First-principles data

PET-OMat-S (machine-learned potential) predicts that Nb$_2$Cr$_2$CN (space group P4mm) (-1.5% uniaxial strain along [100]) has an energy relative to the unstrained cell of 2.378 meV/atom and a uniaxial stress, positive in tension of -4.483 GPa.
DFT-PBEsol gives sulvanite (Cu$_3$VS$_4$) a lowest optical phonon at the zone centre (negative if imaginary) of 91.85 cm⁻¹, a mean electronic relative permittivity of 7.484, a long-wavelength refractive index (mean over directions) of 2.736 and a birefringence (extraordinary less ordinary index) of 0.000.